* HfTiO4 (C2/m), +4.5% biaxial strain in the (001) plane: r²SCAN electron band mass 2.91 mₑ
* PbZnS2 (P-6m2): rev-vdW-DF2 electron band mass 0.26 mₑ
* ordered SnS₁.₅Se₀.₅ (Pm, #6), +3% biaxial strain in (100), no Poisson relaxation: DFT-LDA (remark: doubtful) electron band mass 0.35 mₑ
* PbSbAsO6 (P-31c): GGA-PBEsol electron band mass 0.36 mₑ
* ordered Cd₀.₂Zn₀.₈S (I4̄m2, #119): GGA-PBE electron band mass 0.16 mₑ
* Ge2SiN4 (I-42d): GGA-PBE electron band mass 0.29 mₑ
* BiNbO₈Si₂ (I4̄m2, #119), +2.25% strain applied along the [001] axis: GGA-PBE electron band mass 1.46 mₑ
* Cs2Ca2Cl5Br (Cmmm): DFT-LDA electron band mass 0.36 mₑ